First-principles data

Compound & Space group & Method & Film's extinction coefficient k at 193 nm & Film's refractive index n at 193 nm \\
\hline
NaErTe2 (sodium erbium telluride) & R-3m & r²SCAN+rVV10 with the gap of HSE06, with independent particles & 2.01 & 2.18 \\